Relaxed structures from a DFT study of these cases:
- N on O's site with added H near the interface of amorphous Al2O3 on amorphous InGaZnO4
- N on O's site near the interface of amorphous Al2O3 on amorphous InGaZnO4

They can include metastable forms and reference structures, such as a clean host or a free molecule. Learned potentials proposed many of the starting structures, and made any amorphous part.

A periodic cell (Al52Ga20HIn20NO157Zn20), relaxed in r2SCAN:
271
Lattice="11 0 0 0 11 0 0 0 25.6374" pbc="T T T"
O 7.624 9.499 0.241
O 0.334 9.934 0.243
Ga 8.308 3.761 0.335
In 2.603 3.95 0.489
O 5.734 7.165 0.621
Zn 6.952 0.268 0.663
Zn 3.666 0.524 0.726
Ga 5.722 5.292 1.102
O 8.991 5.337 1.087
In 3.612 7.507 1.092
O 1.43 7.72 1.134
In 9.46 9.109 1.104
O 5.941 3.246 1.182
In 10.982 6.149 1.185
O 3.867 5.385 1.32
O 3.139 2.218 1.614
O 9.094 2.656 1.606
O 3.395 9.752 1.554
Zn 10.99 2.889 1.651
O 0.452 0.979 1.758
Zn 1.526 9.643 1.852
O 5.675 0.316 2.175
O 0.946 4.458 2.166
O 9.689 7.523 2.546
Ga 5.823 2.093 2.567
O 8.859 10.56 2.564
O 6.423 5.551 2.885
Zn 8.473 5.791 2.958
Ga 10.441 0.304 3.135
O 4.381 7.69 3.092
Ga 2.886 2.003 3.404
In 4.394 9.879 3.427
Zn 8.848 2.814 3.521
O 0.456 9.704 3.494
O 1.119 6.696 3.677
O 7.173 1.96 3.818
O 4.628 2.663 3.883
Zn 5.027 4.679 4.018
Ga 1.361 4.842 3.951
Ga 10.8 7.95 3.975
O 2.96 0.31 4.051
O 9.306 4.511 4.243
O 1.663 2.957 4.334
Zn 2.941 7.096 4.265
In 6.102 7.332 4.319
O 6.18 9.408 4.354
In 7.586 10.919 4.356
O 10.08 1.456 4.499
O 3.219 5.157 4.552
O 7.978 6.893 5.048
Zn 1.695 10.162 4.993
O 3.053 8.812 5.117
Ga 5.682 2.342 5.528
Zn 0.06 2.842 5.602
O 6.177 4.141 5.55
O 0.797 4.816 5.823
O 10.714 8.059 5.768
O 8.902 10.112 5.756
O 6.59 0.857 6.04
In 8.265 4.952 5.968
O 5.101 6.762 6.116
In 2.738 3.942 6.304
O 4.066 2.229 6.533
Zn 0.296 6.432 6.703
In 8.734 8.203 6.686
O 0.947 10.655 6.708
In 3.92 8.235 6.935
In 9.901 0.468 6.96
Zn 2.701 0.818 7.096
O 1.418 2.462 7.128
O 9.643 2.594 7.058
Zn 5.591 5.3 7.394
O 9.436 6.202 7.381
O 4.144 10.321 7.384
O 1.796 7.521 7.565
O 7.401 4.432 7.805
O 6.98 8.751 7.795
Ga 0.843 9.12 7.779
In 6.303 10.791 7.791
O 3.898 4.43 7.977
O 8.321 0.372 8.41
O 10.123 8.859 8.415
In 7.976 2.547 8.528
Ga 4.269 2.657 8.513
O 5.955 1.898 8.621
In 0.192 3.054 8.729
Zn 8.537 5.483 9.022
O 4.153 8.204 9.032
O 10.831 0.977 9.143
O 3.207 1.139 9.069
O 5.842 5.949 9.319
O 1.867 9.671 9.29
Ga 3.778 10.085 9.305
Zn 2.235 7.469 9.546
O 9.431 3.8 9.645
In 6.267 7.995 9.595
Zn 1.508 0.492 9.921
O 5.554 10.43 9.896
O 1.571 3.897 10.021
Ga 9.938 7.887 10.012
O 8.294 7.003 10.204
In 9.28 0.198 10.354
O 4.415 3.32 10.402
Ga 4.623 5.182 10.421
O 0.443 6.921 10.389
Zn 5.892 1.435 10.559
O 7.84 1.755 10.645
O 3.124 6.315 10.828
Ga 2.731 2.97 11.18
O 9.686 9.334 11.178
O 2.029 1.331 11.563
In 1.124 5.333 11.649
O 3.349 9.319 11.569
In 9.117 3.031 11.683
O 5.874 8.265 11.684
Zn 7.364 6.345 12.018
Ga 4.219 7.415 11.986
Zn 5.203 10.12 12.036
O 5.302 5.775 12.128
O 10.073 1.016 12.19
O 5.193 1.05 12.283
O 10.94 3.64 12.318
O 8.004 4.578 12.477
O 2.712 4.127 12.603
Ga 0.774 1.215 12.877
Ga 2.113 9.097 12.924
Ga 9.703 8.904 12.965
O 8.207 7.788 13.188
O 0.438 8.246 13.335
Zn 4.315 4.653 13.488
O 3.148 7.604 13.484
Ga 5.952 1.798 13.735
O 0.428 5.629 13.695
O 1.531 10.673 13.741
O 7.792 2.048 13.868
O 6.011 10.021 14.027
O 5.828 3.607 14.072
Al 7.658 4.011 14.119
Al 10.998 3.954 14.1
Ga 6.835 8.384 14.244
O 0.675 2.256 14.365
O 9.546 10.062 14.356
Al 0.465 7.037 14.694
O 9.367 3.744 14.859
In 9.224 1.065 15.007
O 7.36 5.555 15.051
O 5.475 7.474 15.055
O 3.377 9.513 15.24
O 5.042 1.276 15.319
O 4.005 5.63 15.302
Al 3.612 7.512 15.267
Al 4.869 10.503 15.272
Al 1.849 10.445 15.486
O 1.899 6.841 15.676
O 10.035 7.409 15.695
O 2.987 3.343 15.79
Al 5.726 5.806 15.892
O 0.637 4.214 15.969
Al 2.385 5.046 16.016
O 7.863 8.309 15.969
Al 9.685 9.288 15.982
Al 1.357 2.453 16.087
Al 8.455 6.53 16.134
O 2.202 0.916 16.306
O 0.47 9.69 16.325
Al 4.541 2.736 16.366
O 10.523 1.879 16.618
Al 9.824 3.604 16.669
N 8.474 10.742 16.686
O 5.672 4.093 16.786
O 5.473 9.96 16.859
O 8.079 2.784 17.131
Al 7.187 9.501 17.076
O 8.978 5.139 17.171
O 3.892 7.615 17.254
O 6.804 6.282 17.358
Al 7.265 4.344 17.584
H 5.989 0.562 17.702
Al 8.205 1.174 17.801
O 2.452 5.211 17.794
O 4.285 1.872 17.919
Al 4.211 9.203 17.876
O 2.782 10.14 17.869
O 1.574 2.584 18.064
Al 0.984 9.606 18.072
Al 2.615 0.994 18.166
Al 2.685 6.859 18.317
O 6.537 0.729 18.492
O 10.364 3.56 18.511
O 1.347 7.952 18.533
Al 10.941 1.85 18.721
Al 1.161 4.314 18.683
O 6.96 8.742 18.661
O 10.221 9.168 18.677
O 0.877 0.237 18.847
O 0.142 5.768 18.976
Al 7.219 6.944 18.98
O 9.362 1.018 19.081
Al 9.447 5.059 19.216
O 7.541 4.611 19.328
O 8.938 6.862 19.25
Al 10.697 7.476 19.288
Al 5.026 1.599 19.547
O 4.64 9.267 19.658
Al 9.527 10.387 19.752
O 3.471 6.74 19.923
O 3.329 0.893 19.956
Al 6.401 9.866 20
O 6.02 6.443 20.205
O 1.945 4.239 20.345
O 0.538 1.952 20.492
O 5.976 2.817 20.475
O 8.02 10.244 20.587
Al 6.25 4.662 20.718
Al 1.024 0.23 20.756
O 5.631 0.355 20.784
Al 4.861 7.703 20.774
O 2.064 9.741 20.84
O 9.786 4.745 20.956
O 0.084 7.515 21.03
Al 3.743 10.411 20.957
Al 2.977 5.489 21.052
O 10.487 10.433 21.174
Al 1.377 3.029 21.52
O 6.286 8.742 21.488
O 4.437 4.632 21.602
Al 6.654 1.682 21.828
Al 0.067 5.811 21.808
Al 1.651 8.188 21.785
O 3.659 8.295 22.002
O 1.85 6.316 22.128
Al 7.667 9.627 22.215
O 8.309 2.363 22.264
O 7.226 4.904 22.27
Al 8.899 4.223 22.399
O 2.777 2.504 22.526
O 1.103 0.49 22.568
O 0.494 4.018 22.646
O 3.93 10.951 22.729
Al 4.222 3.444 22.912
Al 10.682 10.286 22.939
O 6.985 0.112 22.987
O 5.671 2.452 23.111
O 9.823 5.96 23.113
O 9.122 9.105 23.056
Al 2.564 0.901 23.341
O 0.813 8.874 23.301
O 5.076 6.473 23.501
Al 4.184 7.928 23.639
Al 6.619 5.784 23.699
Al 5.38 10.836 23.749
Al 9.325 7.476 23.805
Al 8.788 1.78 23.892
O 10.067 0.574 24.204
O 9.361 3.571 24.207
O 7.614 7.191 24.195
Al 0.143 3.972 24.342
O 5.406 9.135 24.261
O 4.125 3.543 24.679
O 2.869 8.03 24.761
O 2.238 0.564 24.997
Al 5.768 2.687 25.007
Al 1.091 8.398 25.037
O 6.725 4.614 25.067
O 5.226 0.863 25.174
O 7.549 1.963 25.166
O 1.037 5.186 25.218
Al 6.607 8.239 25.227
O 0.639 2.605 25.349
O 10.304 7.684 25.265
Al 0.53 0.768 25.534

A periodic cell (Al52Ga20HIn20NO157Zn20), relaxed in r2SCAN:
271
Lattice="11 0 0 0 11 0 0 0 25.6374" pbc="T T T"
O 7.623 9.486 0.246
O 0.328 9.927 0.239
Ga 8.314 3.745 0.315
In 2.602 3.95 0.483
O 5.739 7.162 0.621
Zn 6.946 0.252 0.669
Zn 3.644 0.529 0.715
Ga 5.723 5.288 1.088
O 8.999 5.327 1.058
In 3.62 7.512 1.083
O 1.437 7.718 1.129
In 9.462 9.106 1.095
O 5.926 3.243 1.181
In 10.986 6.146 1.17
O 3.868 5.385 1.318
O 3.132 2.218 1.615
O 9.09 2.657 1.609
Zn 10.988 2.89 1.648
O 3.393 9.766 1.561
O 0.439 0.975 1.753
Zn 1.523 9.644 1.843
O 5.71 0.31 2.214
O 0.943 4.461 2.165
O 9.689 7.517 2.535
Ga 5.826 2.097 2.567
O 8.85 10.554 2.567
O 6.428 5.559 2.872
Zn 8.473 5.785 2.919
Ga 10.43 0.306 3.13
O 4.383 7.702 3.087
Ga 2.887 2.012 3.405
In 4.385 9.892 3.436
Zn 8.854 2.826 3.522
O 0.45 9.707 3.485
O 1.119 6.704 3.678
O 7.17 1.989 3.83
O 4.629 2.675 3.879
Ga 1.358 4.851 3.948
Zn 5.024 4.692 3.994
Ga 10.795 7.952 3.964
O 2.958 0.327 4.074
O 9.311 4.533 4.227
O 1.667 2.971 4.333
Zn 2.941 7.108 4.258
In 6.105 7.346 4.305
In 7.57 10.933 4.344
O 6.159 9.424 4.393
O 10.083 1.466 4.491
O 3.22 5.171 4.544
O 7.98 6.925 5.04
Zn 1.677 10.168 4.988
O 3.042 8.825 5.11
Ga 5.707 2.37 5.516
O 6.178 4.176 5.535
Zn 0.076 2.836 5.596
O 0.802 4.827 5.828
O 10.72 8.082 5.758
O 8.891 10.132 5.753
In 8.268 4.988 5.944
O 6.628 0.899 6.054
O 5.103 6.784 6.105
In 2.751 3.965 6.298
O 4.091 2.258 6.529
Zn 0.307 6.455 6.691
In 8.738 8.224 6.673
O 0.943 10.678 6.71
In 3.933 8.263 6.92
In 9.895 0.467 6.967
Zn 2.722 0.842 7.067
O 1.442 2.469 7.116
O 9.671 2.588 7.059
Zn 5.598 5.319 7.371
O 9.441 6.233 7.363
O 4.163 10.354 7.354
O 1.805 7.547 7.558
O 7.414 4.452 7.78
O 6.992 8.778 7.791
Ga 0.852 9.142 7.774
In 6.328 10.817 7.789
O 3.909 4.456 7.974
O 8.338 0.396 8.441
O 10.131 8.894 8.412
In 7.993 2.572 8.506
Ga 4.283 2.681 8.503
O 5.974 1.932 8.621
In 0.217 3.073 8.709
Zn 8.53 5.528 8.994
O 4.168 8.25 9.019
O 3.219 1.158 9.059
O 10.837 1.02 9.205
O 5.857 5.973 9.295
O 1.891 9.697 9.281
Ga 3.8 10.138 9.267
Zn 2.25 7.529 9.54
O 9.449 3.849 9.595
In 6.274 8.019 9.583
Zn 1.527 0.504 9.927
O 5.563 10.474 9.887
O 1.591 3.933 9.992
Ga 9.943 7.931 10.011
O 8.308 7.032 10.2
In 9.284 0.246 10.407
O 4.42 3.342 10.393
Ga 4.629 5.208 10.392
O 0.458 6.979 10.39
Zn 5.904 1.483 10.553
O 7.859 1.812 10.664
O 3.137 6.352 10.8
Ga 2.725 2.998 11.164
O 9.699 9.371 11.199
O 2.02 1.361 11.568
In 9.166 3.123 11.607
In 1.172 5.399 11.626
O 3.358 9.341 11.615
O 5.884 8.293 11.659
Zn 7.346 6.371 12.01
Ga 4.222 7.455 11.975
Zn 5.223 10.143 12.034
O 5.312 5.812 12.094
O 5.249 1.071 12.281
O 10.029 1.083 12.298
O 10.974 3.701 12.258
O 8.021 4.593 12.463
O 2.723 4.167 12.574
Ga 0.779 1.239 12.896
Ga 9.709 8.887 12.977
Ga 2.136 9.117 12.984
O 8.202 7.787 13.193
O 0.444 8.262 13.371
Zn 4.313 4.702 13.457
O 3.14 7.57 13.474
O 0.478 5.658 13.686
Ga 5.92 1.842 13.756
O 1.484 10.697 13.767
O 5.835 3.662 13.982
Al 0.028 3.991 14.031
O 6.012 10.033 14.02
Al 7.673 4.051 14.106
O 7.712 2.096 14.232
O 0.775 2.359 14.329
Ga 6.849 8.407 14.269
O 9.508 10.006 14.391
Al 0.469 7.044 14.716
O 9.413 3.841 14.83
In 9.254 0.98 15.049
O 7.347 5.576 15.037
O 5.474 7.473 15.029
O 3.347 9.517 15.164
O 4.987 1.295 15.3
O 4.002 5.641 15.291
Al 3.613 7.524 15.261
Al 4.854 10.512 15.26
Al 1.834 10.44 15.513
O 1.904 6.859 15.695
O 10.026 7.364 15.73
O 2.99 3.368 15.802
Al 5.715 5.817 15.863
O 0.667 4.266 15.992
Al 2.407 5.074 16.031
O 7.85 8.297 16.003
Al 9.651 9.246 16.035
Al 1.388 2.471 16.064
Al 8.434 6.516 16.144
O 2.193 0.926 16.302
H 7.38 2.44 16.293
O 0.445 9.677 16.332
Al 4.509 2.716 16.391
O 10.504 1.937 16.539
Al 10.001 3.716 16.597
O 5.676 4.082 16.729
N 8.466 10.714 16.716
O 5.435 9.882 16.79
O 8.899 5.038 17.134
Al 7.128 9.525 17.096
O 7.777 2.608 17.17
O 3.896 7.618 17.246
O 6.783 6.258 17.377
Al 7.197 4.394 17.624
O 2.479 5.211 17.809
O 2.763 10.119 17.811
O 4.285 1.879 17.927
Al 4.218 9.21 17.881
Al 8.03 0.982 17.957
O 1.555 2.582 18.053
Al 0.982 9.582 18.075
Al 2.627 0.982 18.172
Al 2.712 6.862 18.327
O 10.321 3.528 18.471
O 1.349 7.926 18.538
O 6.519 0.448 18.693
Al 10.926 1.834 18.714
Al 1.188 4.305 18.687
O 6.968 8.724 18.664
O 10.218 9.132 18.675
O 0.873 0.223 18.834
O 0.117 5.726 18.92
Al 7.214 6.979 18.99
O 9.361 0.993 19.067
Al 9.435 5.008 19.233
O 8.933 6.808 19.216
O 7.553 4.523 19.341
Al 10.698 7.435 19.275
Al 5.109 1.47 19.487
O 4.648 9.27 19.647
Al 9.543 10.358 19.763
O 3.348 0.836 19.926
O 3.494 6.736 19.927
Al 6.426 9.979 19.929
O 6.035 6.408 20.198
O 1.942 4.248 20.353
O 0.546 1.945 20.477
O 5.979 2.762 20.453
O 8.049 10.238 20.615
Al 1.047 0.217 20.749
Al 6.24 4.614 20.721
Al 4.903 7.722 20.757
O 2.077 9.726 20.842
O 5.578 0.325 20.918
O 9.8 4.713 20.962
O 0.099 7.465 21.013
Al 3.773 10.392 20.988
Al 3 5.489 21.059
O 10.519 10.402 21.164
Al 1.385 3.016 21.517
O 6.302 8.736 21.458
O 4.448 4.605 21.599
Al 6.63 1.655 21.826
Al 0.087 5.782 21.828
Al 1.662 8.175 21.776
O 3.683 8.294 21.99
O 1.872 6.31 22.141
Al 7.656 9.607 22.212
O 8.295 2.34 22.251
O 7.224 4.879 22.265
Al 8.888 4.184 22.394
O 2.779 2.482 22.517
O 1.092 0.491 22.564
O 0.514 4.009 22.648
O 3.901 10.916 22.783
Al 4.221 3.418 22.908
Al 10.68 10.268 22.931
O 7.018 0.1 23.035
O 9.125 9.085 23.048
O 5.67 2.432 23.122
O 9.835 5.94 23.119
Al 2.55 0.889 23.349
O 0.817 8.86 23.291
O 5.074 6.459 23.509
Al 4.193 7.925 23.629
Al 6.619 5.769 23.69
Al 9.33 7.461 23.798
Al 5.384 10.83 23.754
Al 8.752 1.732 23.876
O 10.056 0.554 24.2
O 9.352 3.544 24.188
O 7.62 7.172 24.191
Al 0.13 3.963 24.337
O 5.419 9.123 24.256
O 4.117 3.526 24.677
O 2.878 8.034 24.756
O 2.213 0.566 25.005
Al 5.762 2.676 25.012
Al 1.096 8.393 25.028
O 6.721 4.602 25.063
O 5.226 0.848 25.194
O 7.544 1.957 25.175
O 1.036 5.175 25.21
Al 6.615 8.226 25.219
O 10.31 7.675 25.259
O 0.62 2.601 25.35
Al 0.505 0.765 25.529

A periodic cell (Al52Ga20HIn20NO157Zn20, charge +6), relaxed in r2SCAN:
271
Lattice="11 0 0 0 11 0 0 0 25.6374" pbc="T T T"
O 7.615 9.542 0.234
O 0.338 9.959 0.238
O 5.559 7.189 0.367
Ga 8.279 3.852 0.453
In 2.615 3.989 0.59
Zn 3.683 0.548 0.715
Zn 7.126 0.344 0.811
Ga 5.714 5.382 1.083
O 8.928 5.443 1.146
In 3.547 7.54 1.147
In 9.454 9.149 1.091
O 6.054 3.322 1.208
O 1.399 7.766 1.176
In 10.953 6.193 1.263
O 3.878 5.412 1.429
O 9.158 2.716 1.627
O 3.369 9.841 1.621
O 3.234 2.228 1.666
Zn 0.049 2.928 1.706
O 0.504 1.01 1.769
Zn 1.492 9.7 1.879
O 0.972 4.522 2.207
O 5.824 0.364 2.34
O 8.772 10.74 2.38
Ga 5.781 2.193 2.592
O 9.663 7.634 2.574
O 6.393 5.701 2.844
Zn 8.435 5.95 3.01
Ga 10.363 0.377 3.059
O 4.32 7.749 3.117
Ga 2.873 2.07 3.453
Zn 8.847 2.958 3.521
O 0.383 9.806 3.499
In 4.269 9.933 3.528
O 1.021 6.764 3.743
O 7.161 2.16 3.83
O 4.602 2.783 3.912
Zn 4.966 4.804 3.928
Ga 1.352 4.924 4.008
Ga 10.739 8.071 4.024
In 7.351 0.002 4.131
O 2.95 0.434 4.229
O 9.371 4.63 4.246
O 1.649 3.056 4.343
Zn 2.849 7.187 4.27
In 6.027 7.407 4.361
O 10.105 1.54 4.452
O 6.01 9.475 4.519
O 3.207 5.27 4.625
O 7.95 6.986 4.971
Zn 1.594 10.28 5.026
O 2.931 8.892 5.136
O 8.772 10.091 5.389
Ga 5.726 2.523 5.497
O 6.159 4.338 5.507
Zn 0.139 2.98 5.613
O 10.7 8.235 5.838
O 0.853 4.916 5.927
In 8.252 5.066 5.913
O 6.593 1 5.966
O 5.097 6.882 6.207
In 9.75 0.585 6.394
In 2.806 4.114 6.417
In 8.658 8.319 6.588
O 4.173 2.445 6.652
Zn 0.278 6.549 6.705
O 0.787 10.81 6.716
In 3.817 8.306 6.941
O 9.738 2.655 6.994
Zn 2.766 0.946 7.055
O 1.535 2.538 7.14
O 9.389 6.358 7.305
O 4.133 10.415 7.342
Zn 5.648 5.393 7.354
O 1.727 7.658 7.597
In 6.276 10.86 7.634
Ga 0.73 9.249 7.737
O 7.393 4.506 7.771
O 7.019 8.885 7.797
O 8.381 0.476 8.04
O 3.988 4.593 8.175
In 8.028 2.594 8.373
O 10.041 9.058 8.541
Ga 4.349 2.676 8.611
O 6.04 1.892 8.696
In 0.233 3.059 8.675
Zn 8.588 5.605 8.91
O 4.162 8.286 9.041
O 3.25 1.146 9.118
Ga 3.798 10.187 9.249
O 1.855 9.756 9.253
O 9.438 3.909 9.482
O 5.907 6.043 9.515
Zn 2.136 7.688 9.586
In 6.269 8.16 9.602
O 10.829 1.286 9.72
In 9.308 10.917 9.805
O 5.617 10.37 9.921
Zn 1.526 0.514 9.984
O 1.602 3.878 10.02
Ga 4.333 5.231 10.091
Ga 9.888 7.924 10.095
O 8.232 7.081 10.16
O 4.368 3.371 10.436
O 0.377 6.94 10.356
Zn 6.126 1.33 10.577
O 8.084 1.528 10.562
O 3.008 6.408 10.778
Ga 2.724 2.928 11.223
O 9.709 9.432 11.177
Zn 6.971 5.795 11.305
In 9.194 3.037 11.377
In 1.118 5.336 11.509
O 3.372 9.281 11.578
O 2.111 1.258 11.678
O 5.132 5.752 12.026
Ga 4.204 7.398 11.968
O 5.938 8.298 11.957
Zn 5.08 10.227 12.052
O 5.236 1.145 12.238
O 8 4.503 12.232
O 10.902 3.51 12.28
O 2.586 4.088 12.652
Ga 9.924 9.408 13.008
Ga 1.092 1.026 13.128
Ga 2.275 9.137 13.051
O 10.334 0.275 13.192
Zn 4.268 4.596 13.347
O 0.534 8.466 13.457
O 0.511 5.684 13.551
O 3.324 7.675 13.581
Ga 5.963 1.81 13.741
O 8.556 8.421 13.685
Ga 6.759 8.47 13.691
O 7.802 2.146 13.862
Al 7.663 4.031 13.894
O 5.832 3.659 13.953
Al 0.162 4.011 13.971
O 6.02 10.14 13.991
O 1.963 10.671 14.026
O 0.823 2.335 14.38
Al 0.664 7.055 14.593
In 9.613 1.58 14.672
O 9.513 3.787 14.783
O 7.445 5.568 14.852
O 4.144 5.697 15.271
O 5.808 7.611 15.252
O 5.179 1.268 15.423
Al 3.753 7.544 15.362
Al 5.087 10.458 15.416
O 3.601 9.445 15.477
O 9.418 10.116 15.632
Al 5.842 5.617 15.722
O 2.042 6.838 15.666
O 10.328 7.082 15.747
O 3.042 3.38 15.834
Al 2.077 10.336 15.796
Al 8.685 6.368 15.883
O 0.737 4.286 16.024
N 8.6 10.966 16.032
Al 1.435 2.496 16.124
Al 2.528 5.11 16.062
O 2.233 0.953 16.428
Al 4.533 2.668 16.404
O 8.278 7.986 16.547
O 0.689 9.442 16.5
O 10.553 1.95 16.576
H 7.018 2.185 16.632
O 5.762 3.962 16.608
Al 10.009 8.627 16.649
Al 10.073 3.743 16.665
Al 6.554 8.099 16.923
O 5.686 9.759 16.937
O 8.794 4.946 17.002
O 8.048 10.698 17.121
O 7.521 2.412 17.432
O 6.58 6.17 17.37
O 4.061 7.634 17.376
Al 7.188 4.305 17.608
O 2.695 5.22 17.866
O 2.83 10.154 17.891
O 4.27 1.942 18.019
Al 4.306 9.275 17.953
O 1.512 2.621 18.139
Al 2.604 1.004 18.257
Al 1.182 9.483 18.282
Al 7.723 0.98 18.439
O 9.955 3.355 18.49
Al 2.955 6.837 18.5
O 10.264 8.942 18.535
O 1.461 7.766 18.639
Al 10.826 1.815 18.711
O 6.732 8.276 18.7
Al 1.477 4.305 18.767
O 0.852 0.208 18.854
O 0.172 5.483 18.886
O 9.318 0.764 19.033
Al 7.244 6.611 19.114
O 9.011 6.629 19.233
O 6.317 0.36 19.285
O 7.451 4.567 19.346
Al 9.471 4.848 19.348
Al 10.784 7.194 19.279
Al 4.978 1.544 19.587
O 4.596 9.35 19.721
Al 9.566 10.134 19.72
Al 6.396 9.544 19.855
O 3.431 0.761 20.058
O 3.611 6.676 20.146
O 6.107 6.305 20.439
O 8.05 9.826 20.429
O 0.475 1.953 20.497
O 2.028 4.197 20.454
O 6.045 2.619 20.608
O 1.855 9.628 20.663
Al 0.922 0.219 20.757
Al 6.216 4.562 20.869
O 0.078 7.377 21.003
Al 3.547 10.107 21.014
O 9.821 4.673 21.057
Al 3.018 5.436 21.228
Al 4.988 7.458 21.24
O 10.41 10.398 21.181
O 6.198 8.788 21.535
Al 1.321 2.997 21.586
O 4.466 4.505 21.704
Al 1.569 8.138 21.806
Al 0.084 5.767 21.926
O 3.532 8.482 22.035
Al 6.865 1.905 22.075
Al 7.651 9.618 22.144
O 1.859 6.312 22.222
O 8.489 2.448 22.427
O 7.222 4.831 22.369
O 1.136 0.397 22.521
O 4 0.013 22.607
O 2.734 2.478 22.576
Al 8.948 4.324 22.574
O 6.868 0.181 22.652
O 0.514 4.04 22.732
Al 4.181 3.361 23.028
O 5.085 6.731 23.024
Al 10.649 10.281 22.974
O 9.769 6.004 23.133
O 9.065 9.172 23.095
O 5.697 2.484 23.227
Al 2.58 0.851 23.307
O 0.745 8.836 23.294
Al 6.531 5.869 23.669
Al 4.131 8.106 23.679
Al 5.399 10.957 23.717
Al 9.273 7.524 23.84
Al 8.975 1.921 24.079
O 7.538 7.261 24.147
O 10.162 0.628 24.232
O 5.405 9.255 24.222
O 9.433 3.688 24.37
Al 0.225 4.016 24.453
O 4.119 3.57 24.762
O 2.837 8.064 24.794
O 2.282 0.53 24.963
Al 5.796 2.732 25.093
O 6.638 4.721 25.052
Al 1.052 8.405 25.066
O 5.277 0.896 25.214
O 7.6 2 25.196
Al 6.578 8.341 25.207
O 1.069 5.268 25.289
O 10.27 7.707 25.283
O 0.742 2.631 25.396
Al 0.602 0.786 25.562
